Computed values

Compound & Space group & Case & Method & Remark & Result \\
\hline
an O vacancy near the interface of nitrided SiO2 on the polar faces of 4H-SiC & - & 5.6 Å into the amorphous SiO2 from interface 1, the Si face, (0001), of 4H-SiC against nitrided SiO2, total charge 0, reaction: Si-Si + HF → Si-F + H-Si & r2SCAN meta-GGA & one path at one site in one model; may include a change elsewhere in the stack; more than one step, with one saddle converged; not checked against measurements & barrier height for the reverse reaction 4.10 eV \\
amorphous oxide of In and Zn in the atomic ratio 1:5 & - & O atom (bonded to 1 In and 2 Zn; 3.64 Å from the defect) at interstitial H (charge -1; as a hydroxyl; nearest metals Zn at 2.4 Å, Zn at 2.5 Å, Zn at 2.7 Å, Zn at 2.8 Å and In at 2.8 Å) & r2SCAN meta-GGA & not checked against measurements; a learned potential made the glass; it may ionize in a larger cell; metals trap two of the electrons, and in HSE06 such forms are almost never as stable as charge +1; includes a lasting rearrangement of the glass; without the cell's charged background, about 0.2 eV higher per unit of positive charge; with the core hole its sign may differ & initial-state O 1s core-level binding energy shift relative to the O average in the defect-free film -0.06 eV; O 1s binding energy shift without final-state effects, relative to the same atom in the absence of the defect 0.05 eV \\
hydroxylated monoclinic HfO$_2$($\bar{1}$11) surface (2.3 terminal OH/nm², 2.3 bridging OH/nm²) & - & surface Hf atom (bonded to 6 O, and to N of the adsorbate; 1.5 Å below the adsorbate-free surface's top heavy atom; one of 2 alike) beside the adsorbed product of the step O-H* + Ta(NtBu)(NEt2)3 → O-Ta(NtBu)(NEt2)2* + HNEt2, adsorbed at a surface density of 0.76 × 10¹⁴ per cm² & r2SCAN+rVV10 & the product may have lower forms & minimum Hf–O bond length 2.05 Å; length of the longest hafnium–oxygen bond 2.22 Å; interatomic distance of the Hf-N bond (substrate to adsorbate) 2.24 Å \\
HfSi thermal ALD on HfSi(210), Si-terminated (axes b < c < a), dosing Hf(N(CH$_3$)$_2$)4, then Si$_2$Cl$_6$, then H$_2$ & - & doses: 10 Pa for 2 s then 100 Pa for 10 s then 100 Pa for 10 s, with 5 s purges & a mean-field microkinetic model on optB88-vdW//rev-vdW-DF2 (worse than guessing on published processes) & this model missed its lab check; growth from the precursor alone may be false; the model has no sink for the precursor's carbon, so any that stays limits growth; saturation is unsure, as dense layers rebuild the surface; no growth of HfSi, with solid HfC favoured; that may be false, as this functional puts deposition too far uphill & net Hf GPC at 200 °C 0.0061 atoms/nm²; net Si GPC at 200 °C 0.0061 atoms/nm² \\
SiH$_2$I$_2$* scission to SiH$_2$I* + I* on Si-terminated TaSi$_2$ (10$\bar{1}$2) precovered by 6.5 I nm⁻² & - & surface cell area 1.53 nm² & RPBE//rev-vdW-DF2 & the surface itself rearranges; the layer rearranges into a higher form than its reference, and a lower one may exist; the barrier may be far too high, as the path may not begin at the reactant's lowest pose; the search may have missed a lower arrangement of the layer & E$_a$ of the reverse step, with the products adsorbed apart as the reference 0.60 eV \\
α-Al2O3 & R-3c & C on Al's site next to a vacancy of O, net spin 1 μB at charge -2 and 0 μB at charge -3, in a metastable form at charge -2 & HISS & it has rearranged away from the named sites; the same atoms are lower as another defect; one charge is never the lowest (negative U); a lower electronic state was found; such values missed their lab check & classical (Franck-Condon) emission energy for radiative electron capture at charge -2 0.88 eV; vertical absorption energy for exciting a valence band electron to the defect at charge -2 8.56 eV \\
SiH$_3$SiH$_2$* on Ru(0001) bearing 3.1 pre-adsorbed N,N′-dimethylacetamidinate (Me-amd) ligands per nm² & - & 1.59 nm² cell, Me-amd: N,N'-dimethylacetamidinate & optB88-vdW//rev-vdW-DF2 & the same calculation in rev-vdW-DF2 missed its lab check on clean surfaces; an adsorbate has partly split & formation energy referenced to gas-phase SiH$_4$ and H$_2$ -2.69 eV \\
GaP (F-43m) with Sn on 1.56% of the Ga sites (3.9×10²⁰ cm⁻³) & - & periodic array of neutral dopants, at the undoped r2SCAN lattice, no spin-orbit coupling & LAK on r2SCAN geometries & not checked against measurements; the sampled k-points may miss some valleys & height of the Fermi level above the conduction band bottom in the undoped crystal with the same free-electron density and a uniform neutralising background 0.138 eV \\